Calculated properties

## Hg-substituted InP (F-43m, 1.56% Hg occupancy on the In site, 3.1×10²⁰ cm⁻³), ordered neutral dopants, r2SCAN+rVV10 lattice parameters of the pristine host, spin-orbit coupling neglected
r2SCAN results
remark: the same calculation in HSE06 missed its lab check
calculated change in the band gap on doping (between the host-like band edges): -0.062 eV

## 2H-MoTe2 (P63/mmc) substitutionally doped with osmium to 5.4×10²⁰ cm⁻³ (4.17% of the molybdenum sites), bulk layered host, neutral dopants in periodic supercell geometry, lattice held at undoped r2SCAN+rVV10 values, site sym. mm2, w/o SOC
r2SCAN on r2SCAN+rVV10 geometries results
remark: not checked against measurements; other states lie between the host-like edges
calculated change in the band gap on doping (between the host-like band edges): 0.052 eV